Calculated properties

amorphous InGaZnO4 (cooled at 3 K/ps), Zn atom (bonded to 4 O; 3.89 Å from the defect) at an O vacancy (charge 0; the missing O was bonded to 2 In and 1 Zn; nearest metals Zn at 1.6 Å, In at 1.9 Å, In at 1.9 Å, Ga at 3.3 Å and Zn at 3.6 Å) | DFT (r2SCAN) (remark: not checked against measurements; a learned potential made the glass; with the core hole its sign may differ) | initial-state ΔBE(Zn 1s) vs. the Zn mean in the defect-free film 0.18 eV | initial-state Zn 1s core-level binding energy shift relative to the same atom in the defect-free structure 0.09 eV